At the PBEsol + harmonic transition-state theory on rescaled r²SCAN geometries and vibrations level, an extra N atom in amorphous Ti35Al15N50 (mean over cells, no tunneling) (remark: not checked against measurements; an unconverged hop may be higher; exchange with the host's own atoms wasn't searched, and may be easier; for H in metallic glasses such barriers are mostly above the measured ones; a learned potential made the glass; may be off by several orders of magnitude) shows a log10 diff. coeff. (m²/s) at 25 °C of -64.0, a log10 diff. coeff. (m²/s) at 100 °C of -52.5 and a log10 diff. coeff. (m²/s) at 400 °C of -32.0.

At the harmonic transition-state theory on RPBE//rev-vdW-DF2 level, the reaction Ti(CH3)Cl3* → Ti(CH2)Cl3* + H* on Si-terminated C54-TiSi2(111) precovered with 5.9 I per nm² (1.36 nm² cell) (remark: the layer has a lower arrangement that the search missed; the surface itself rearranges; may be too fast, as any rise to the separated fragments isn't counted) shows a decadic logarithm of the reactive sticking coefficient at 300 °C in the absence of blocking by the layer of -31.6.

According to LAK on r²SCAN geometries, a Ga atom (bonded to 4 O; 3.59 Å from the defect) at an O vacancy (charge 0; the missing O was bonded to 2 Ga and 1 Zn; nearest metals Ga at 1.7 Å, Zn at 1.9 Å, Ga at 2.9 Å, Ga at 3.0 Å and Ga at 3.6 Å) in amorphous Ga-Zn oxide (Ga:Zn = 1:1) (remark: such values missed their lab check; a learned potential made the glass; includes a lasting rearrangement of the glass) has a C_Q(⁷¹Ga) of -18.9 MHz.

According to r²SCAN+rVV10//rev-vdW-DF2, the reaction MoH2(EtCp)2* → MoH(EtCp)2* + H* on Mo(110) precovered with 9.1 NH per nm² (1.75 nm² cell) (remark: the same calculation in rev-vdW-DF2 missed its lab check on clean surfaces' barriers; the layer has a lower arrangement that the search missed; the barrier may be far too high, as the path may not begin at the reactant's lowest pose) has an ETS relative to the gas-phase reactant of -2.45 eV and a coverage-induced shift of the transition-state energy from its clean-surface value, both relative to the gas phase of 2.60 eV.

At the PBE0-D3(BJ)//ωB97X-D3(BJ) level, an intermediate of the gas-phase ligand exchange Ni(CH2CHCH2)Cp + BCl3 → NiCpCl + BCl2CH2CHCH2 (singlet, with both the old and the new bonds) (remark: not checked against measurements) shows a ΔH_298 with respect to the isolated reactants of -68.9 kJ/mol.

At the ωB97X-D3(BJ) level, the reactant complex of the gas-phase ligand exchange AlF3 + Si(CH3)3(N(CH3)2) → Al(N(CH3)2)F2 + SiF(CH3)3 (singlet) shows an aluminum–fluorine distance for the bond that the reaction cleaves of 1.67 Å, an Al-F Mayer bond order (bond broken by the reaction) of 1.01, a silicon–nitrogen distance for the bond that the reaction cleaves of 1.83 Å, a Si-N Mayer bond order (bond broken by the reaction) of 0.81, a r_Al–N (bond formed during the reaction) of 1.97 Å and an Al-N Mayer bond order (bond formed by the reaction) of 0.61.

At the PBE0-D3(BJ)//ωB97X-D3(BJ) level, the reactant complex of the gas-phase oxidative addition Rh(EtCp) + HBr → RhH(EtCp)Br (triplet) (remark: not checked against measurements) shows a ΔH_298 with respect to the isolated reactants of -64.6 kJ/mol.

At the DFT (r2SCAN) level, an O atom (of a hydroxyl; neighbours Zn at 2.03 Å (which has 4 O), In at 2.22 Å (5 O), Ga at 2.27 Å (5 O); H at 0.975 Å; 0.98 Å from the defect) at interstitial H (charge +1; as a hydroxyl; nearest metals Zn at 2.2 Å, Zn at 2.4 Å, In at 2.6 Å, Zn at 2.6 Å and Ga at 2.9 Å) in amorphous In-Ga-Zn-O (In:Ga:Zn = 1:3:2) (remark: such values missed their lab check; a learned potential made the glass) shows a ¹⁷O QCC (C_Q) of -5.84 MHz and a quadrupolar asymmetry parameter ηQ of 0.33.

According to DFT (r2SCAN), Ta solute at the Σ5(310)[001] STGB in bcc W (substituting on the most open W site, one solute atom per 0.79 nm²) (remark: this method missed its lab check) has an E_seg relative to a substitutional site in bulk W (negative if bound) of -0.12 eV.

According to HSE06 at r²SCAN's lattice, interstitial H next to interstitial H in rhombohedral LaAlO3 (R-3c) (charge +2, Ci symmetry, local vibrational mode: the 2nd highest of 5, shared by the defect's H and H) has a harmonic vibrational frequency of 3464 1/cm.

According to HSE06 ΔSCF on r²SCAN+rVV10 geometries, a C atom (bonded to 3 H and Si; one of 2 alike) of intact adsorbed SiMe2(NMe2)2 on hydroxylated wurtzite ZnO(0001), with 5.6 bridging OH per nm² (coverage 0.92 per nm²) (remark: its lab check passed, but had no case like this; the slab has an unscreened polarization field; the slab's own field lowers the top's lines by roughly 0.2 eV against the substrate's; a bond of the surface opens) has a C 1s core-level binding energy (CLBE, from the surface's pre-adsorption vacuum level, aligned to one measured peak) of 286.94 eV.

According to DFT (r2SCAN), trigonal Si3N4 (P31c, trigonal) (α-Si3N4-type structure, in tension along [2-1-10], other stresses relaxed) has a transverse strain perpendicular to the loading direction and to [01-10] at 15% tensile strain of -1.9 %, a transverse strain perpendicular to the loading direction and to [01-10] at 17.5% tensile strain of -2.0 %, a transverse strain perpendicular to the loading direction and to [01-10] at 18.4% tensile strain of -2.0 %, a transverse strain perpendicular to the loading direction and to [01-10] at 18.8% tensile strain of -1.9 % and a transverse strain perpendicular to the loading direction and to [01-10] at 19.1% tensile strain of -1.9 %.

At the rev-vdW-DF2 level, Ru(tmm)(CO)3 adsorbed on Al-terminated RuAl(100) precovered with 3.1 CH3CH(CH2)CH3 per nm² (1.61 nm² cell, tmm: trimethylenemethane) shows a nearest-neighbour C_ads–Al_surf distance of 2.04 Å, a nearest-neighbour O_ads–Al_surf distance of 1.93 Å, a longest Ru-C bond length in the adsorbate of 2.37 Å, a longest C–C bond in the adsorbed species of 1.48 Å and a longest C-O bond length in the adsorbate of 1.26 Å.

At the hybrid DFT (HSE06) level, a complex of substitutional Ga on the Al site and substitutional Si on the Al site in alpha-Al2O3 (charge 0, spin 1/2, about C3 symmetry, nucleus: O with 4 Al at 1.86 to 2.00 Å, 3.09 Å from the atom with the most spin, mean of 3 alike) (remark: this charge is never the stable one) shows a Np↑ − Np↓ in the atom's PAW sphere of 0.001 electrons.

At the hybrid DFT (HSE06) level, an O atom (bonded to 3 Al at 1.81 to 1.83 Å; 2.4 Å from the defect's centre; 3.9 Å into the amorphous Al2O3 from the other interface) at an O vacancy (charge 0; 5.2 Å into the amorphous Al2O3 from the interface) in a stack of amorphous Al2O3 capped with amorphous ZrO2 (remark: one small model of the interface) shows an IAO partial charge on O in the ground state of -0.89 e.

According to HSE06 on r²SCAN geometries, an O atom (neighbours Zn at 1.84 Å (which has 4 O), In at 2.01 Å (5 O), In at 2.06 Å (5 O); 2.86 Å from the defect) at an O vacancy holding one H (charge +1; as H on metal; the missing O was bonded to 2 In, 1 Ga and 1 Zn; nearest metals Ga at 1.8 Å, Zn at 2.3 Å, In at 2.6 Å, In at 2.9 Å and In at 3.1 Å) in amorphous In-Ga-Zn-O (In:Ga:Zn = 3:1:1) (remark: such values missed their lab check; a learned potential made the glass) has a ¹⁷O QCC (C_Q) of 4.30 MHz and a quadrupolar asymmetry parameter ηQ of 0.44.